DFT results

compound & symmetry & case & theory & remark & average DOS within approximately ±0.4 eV of the Fermi level [states/eV per atom] \\
\hline
Si & Pm-3m & - & MS2 & - & 0.462 \\
AgPdAl$_2$ & Fm$\bar{3}$m & Si$_{Al}$, 6.25% Si-doped & revPBE & - & 0.234 \\
CoNiSn$_4$ & P4/mmm & Fe$_{Ni}$, site fraction 1/4 & PBEsol & - & 0.485 \\
Ga$_4$Bi$_3$Sb & I4mm & S$_{Bi}$ (site 2 of 2), site fraction 1/12 & PBE & - & 0.327 \\
Li$_3$Ti$_8$O$_{16}$ & P$\bar{4}$m2 & N$_{i}^{0}$, supercell of 27 atoms & PBE & doubtful & 0.244 \\
Ga$_2$AsSb & R3m & H$_{i}^{0}$, supercell of 32 atoms & PBEsol & - & 0.110 \\
SnGe$_9$ & R3m & V$_{Ge}^{0}$ (site 7 of 9), supercell of 30 atoms & LDA & - & 0.234 \\
Ni$_4$AgCuSn$_2$ & R$\bar{3}$m & +1.6% in-plane biaxial strain, (0001)-oriented (pseudocubic {111}) & r2SCAN & - & 0.568 \\